DFT results

formula & space group & method & computed least direct gap [eV] \\
\hline
GaMgAgTe$_3$ & C222$_1$ & DFT (r2SCAN) & 1.30 \\